Computed values

Rh2ZnGa (space group P4/mmm) by r2SCAN → Rh 4d orbital occupancy per atom 8.6, occupied Rh 4d band center relative to the Fermi level -2.40 eV, Zn 3d orbital occupancy per atom 10, occupied Zn 3d band center relative to the Fermi level -6.98 eV, Ga 4s orbital occupancy per atom 1.0, occupied Ga 4s band center relative to the Fermi level -7.56 eV
NaRb3Cs4F8 (space group R-3m, No. 166) by HSE06 → theoretical bandgap energy 7.3 eV